DD-RSH-CAM+SOC predicts that ordered In$_{0.5}$Al$_{0.5}$GaSe$_3$ [Cm, #8] has a calculated min. direct gap of 1.694 eV.